Task: estimate the r²SCAN+D4 result for indium arsenide in Pa-3.
Answer: theoretical band gap 0.00 eV
When InAs (zincblende, F-43m) is measured, the band gap is 0.35 eV (300 K).

Q: What does HSE06 give for YGaInP3 in P63mc?
A: The theoretical smallest direct gap is 1.367 eV and the hole mass (harmonic mean over directions) is 0.374 m_e.

Q: What does r²SCAN give for BaPdAgCd in R3m?
A: The density of states within about 0.2 eV of the Fermi level is 0.421 states/eV per atom, the mean Fermi velocity is 6.277 10⁵ m/s, the Drude plasma energy (mean over directions) is 4.567 eV, the Drude plasma energy (in the basal plane) is 5.165 eV, the Drude plasma energy (along c) is 3.038 eV and the resistivity times mean free path, ρλ (mean over directions) is 18.08 10⁻¹⁶ Ω m².

Q: What does PBEsol give for AlNiRuMg in F-43m?
A: The elastic constant C44 is 104.1 GPa, the Drude plasma energy (mean over directions) is 5.356 eV, the resistivity times mean free path, ρλ (mean over directions) is 10.65 10⁻¹⁶ Ω m², the Poisson's ratio (Hill average) is 0.264, the longitudinal speed of sound in a polycrystal is 6.390 km/s and the transverse speed of sound in a polycrystal is 3.621 km/s.